Task: estimate the DFT-PBEsol result for PbCdSTe (space group R3m) (at 0.5 GPa).
Answer: average volume per atom 26 Å3/atom

Q: What does SevenNet-l3i5+D3(BJ) (machine-learned potential) give for Sn3TiS8 (space group P3m1, trigonal)?
A: The average volume per atom is 22 Å3/atom.

Q: What does rVV10 give for POF (space group P2_1, monoclinic) (+1.2% uniaxial strain along [001])?
A: The average volume per atom is 16 Å3/atom.

Task: estimate the DFT-PBEsol result for Cu2Pt3Al2 (space group R3m, rhombohedral).
Answer: average volume per atom 14 Å3/atom

Task: estimate the MACE-MPA-0+D3(BJ) (machine-learned potential) result for NiSrSO6 (space group P312, trigonal).
Answer: average volume per atom 12 Å3/atom

Task: estimate the HSE06+D3(BJ) result for O (space group Cmme, orthorhombic) (remark: doubtful: it relaxed to a cell whose proportions differ from the given one's by over 8%).
Answer: average volume per atom 13 Å3/atom

Task: estimate the DFT-r2SCAN result for VMoPt14 (space group Imm2).
Answer: average volume per atom 15 Å3/atom

Task: estimate the DFT-r2SCAN result for Hf5Pt4Au (space group P4/mmm).
Answer: average volume per atom 18 Å3/atom

Task: estimate the DFT-PBEsol result for InFe2Ti2 (space group P4/mbm, tetragonal).
Answer: average volume per atom 15 Å3/atom

Task: estimate the rVV10 result for CH4N2Te (space group Pnma, orthorhombic).
Answer: average volume per atom 14 Å3/atom

Task: estimate the DFT-PBEsol result for In2Cu2Au7 (space group Immm, orthorhombic).
Answer: average volume per atom 17 Å3/atom

Task: estimate the DFT-HSE06 result for MgHg2STe2 (space group I-4m2, tetragonal) (-0.5% biaxial strain in the (110) plane).
Answer: average volume per atom 31 Å3/atom